DFT results

* MgLaPtGe2 (I-4m2): r2SCAN+SOC DOS within ~0.4 eV of E_F 0.250 states/eV per atom
* Pd7La (Fm-3m), neutral interstitial lanthanum, 32-atom cell: BEEF-vdW DOS within ~0.4 eV of E_F 0.629 states/eV per atom
* ordered Mg2.5Zn0.5In (C2/m), neutral missing indium atom, 32-atom cell: DFT (r2SCAN) DOS within ~0.4 eV of E_F 0.380 states/eV per atom
* Sr2IrGa2 (C2/m), neutral Ga interstitial, 30-atom cell: DFT (PBEsol) DOS within ~0.4 eV of E_F 0.634 states/eV per atom
* Ti3PtO (I4/mcm), neutral Ti vacancy (14-fold site), 40-atom cell: hybrid DFT (HSE06) DOS within ~0.4 eV of E_F 0.561 states/eV per atom
* Ni6Rh3Co3Zr4 (Fmmm): DFT (r2SCAN) DOS within ~0.4 eV of E_F 0.511 states/eV per atom, spin polarization P close to the Fermi level -53.71 %, largest atomic spin magnetic moment 1.458 μB
* MnRh6SiAs3 (P-6m2): DFT (PBEsol) DOS within ~0.4 eV of E_F 0.484 states/eV per atom, spin polarization P close to the Fermi level -14.94 %, largest atomic spin magnetic moment 4.218 μB
* Ni6PtMn2 (C2/m): DFT (r2SCAN) DOS within ~0.4 eV of E_F 0.770 states/eV per atom, spin polarization P close to the Fermi level -49.89 %, largest atomic spin magnetic moment 3.647 μB
* Sr2TiAlO6 (Fm-3m): r2SCAN+rVV10 DOS within ~0.4 eV of E_F 0.457 states/eV per atom
* InPt5Ge (P4/mmm): DFT (PBEsol) DOS within ~0.4 eV of E_F 0.472 states/eV per atom
* Zr2InN (P63/mmc), As substituting for N, 1 in 8: DFT (PBEsol) DOS within ~0.4 eV of E_F 0.415 states/eV per atom
* L12 Ni3Cr, substitutional manganese impurity at the chromium site, 1 in 8: HISS (remark: doubtful: the cell isn't fully relaxed) DOS within ~0.4 eV of E_F 0.263 states/eV per atom, spin polarization P close to the Fermi level -32.30 %, total spin magnetic moment of the cell 58.01 μB, largest atomic spin magnetic moment 4.514 μB
* Ba2FeTaO6 (P4/mmm): HSE12s (remark: not the ground state) DOS within ~0.4 eV of E_F 0.000 states/eV per atom, largest atomic spin magnetic moment 4.292 μB
* Ir3RuSc4 (I4/mmm), neutral ruthenium-on-iridium antisite (site 2 of 2), 32-atom cell: hybrid DFT (HSE06) DOS within ~0.4 eV of E_F 0.290 states/eV per atom
* Rh8Al7Sb (I4/mmm), close pair: DFT (PBEsol) DOS within ~0.4 eV of E_F 0.358 states/eV per atom
* ordered Ge2.5Si1.5C3 (Cm), substitutional bismuth impurity at the germanium site (site 4 of 5), 1 in 15: DFT (r2SCAN) DOS within ~0.4 eV of E_F 0.147 states/eV per atom
* AlPt5Mg4 (P4/mmm), neutral platinum-on-magnesium antisite (site 1 of 2), 40-atom cell: DFT (r2SCAN) DOS within ~0.4 eV of E_F 0.282 states/eV per atom
* MoZr2HfN4 (P3m1), substitutional carbon impurity at the nitrogen site (next to 3 Hf and 3 Mo), 1 in 16: DFT (r2SCAN) DOS within ~0.4 eV of E_F 0.476 states/eV per atom
* WC-type tantalum nitride, substitutional potassium impurity at the tantalum site, 1 in 18: optB88-vdW DOS within ~0.4 eV of E_F 0.269 states/eV per atom
* Ti2Rh3Cu (P-3m1), neutral Rh vacancy (next to 3 Cu, 6 Rh and 5 Ti), 36-atom cell: DFT (PBEsol) DOS within ~0.4 eV of E_F 0.481 states/eV per atom
* Cu3AsS4 (I-42m), substitutional silver impurity at the arsenic site, 1 in 4: r2SCAN+rVV10 DOS within ~0.4 eV of E_F 0.410 states/eV per atom
* Co2FeMn (I-4m2), neutral missing manganese atom, 32-atom cell: HSE12 (remark: doubtful: the run may have ended in a false, metastable or unconverged electronic or spin state) DOS within ~0.4 eV of E_F 0.184 states/eV per atom, spin polarization P close to the Fermi level -7.35 %, total spin magnetic moment of the cell 72.57 μB
* IrMg4Ca (Pmma), substitutional iron impurity at the iridium site, 1 in 4: r2SCAN+rVV10 DOS within ~0.4 eV of E_F 0.508 states/eV per atom, spin polarization P close to the Fermi level -3.68 %, total spin magnetic moment of the cell 2.507 μB, largest atomic spin magnetic moment 2.779 μB
* Al4Cu2Ag (R-3m), neutral missing copper atom, 28-atom cell: MS-B86bl DOS within ~0.4 eV of E_F 0.302 states/eV per atom